Calculated properties

ordered Ga0.2Al0.8N [I-4] was studied in HSE06 hybrid DFT, where its formation energy equals -1.30 eV/atom. Ba3Sn2O7 (barium tin oxide) [Cmmm] was studied in r2SCAN meta-GGA, where its formation energy equals -2.47 eV/atom. Within WC, the Hf-Cu-In compound HfCuIn [P6_3/mmc] (remark: doubtful: it includes the strain energy of another functional's geometry) is found to have a formation energy of -0.18 eV/atom. Within MS-B86bl, Ca4P2HI [R-3m] is found to have a formation energy of -1.13 eV/atom. Within TPSS, MgNi3Sc4 [Im-3m] is found to have a formation energy of -0.26 eV/atom. Within PET-MAD-S 1.6 (machine-learned potential), the Mo-In compound Mo3In [P4/mmm] (remark: doubtful: it relaxed to a cell whose proportions differ from the given one's by over 8%) is found to have a formation energy of 0.27 eV/atom. ordered MnAs2.5P1.5 [P1] was studied in SevenNet-l3i5 (machine-learned potential), where its formation energy equals -0.19 eV/atom. ilmenite-type cobalt titanate was studied in DFT (PBEsol), where its formation energy equals -2.14 eV/atom. As measured, CoTiO3 (R-3) has a formation enthalpy of -1207.5 kJ/mol, or -2.503 eV/atom (trigonal, 298 K). Within mBEEF, RuAsSe [P2_1/c] (remark: doubtful: it includes the strain energy of another functional's geometry) is found to have a formation energy of -0.44 eV/atom. the Al-Ru-Pd compound Al2RuPd [Fm-3m] was studied in WC, where its formation energy equals -0.80 eV/atom. the Pt-Ag-Cu compound PtAgCu2 [P2/m] was studied in HSE06 hybrid DFT (remark: doubtful: it includes the strain energy of another functional's geometry), where its formation energy equals -0.05 eV/atom. Within HSE06 hybrid DFT, Lu2InS [R-3m] is found to have a formation energy of -1.26 eV/atom. Within HSE06 hybrid DFT, the In-Cu compound InCu [P6_3/mmc] is found to have a formation energy of 0.02 eV/atom. the Pd-Au-Ni-Sn compound PdAuNiSn2 [P3m1] was studied in HSE06 hybrid DFT, where its formation energy equals -0.32 eV/atom. Within PET-OMat-S (machine-learned potential), YMoGe (yttrium molybdenum germanide) [P4/nmm] is found to have a formation energy of -0.50 eV/atom. ordered Ba0.8Ca0.2Se [I4/mmm] was studied in r2SCAN meta-GGA, where its formation energy equals -2.33 eV/atom.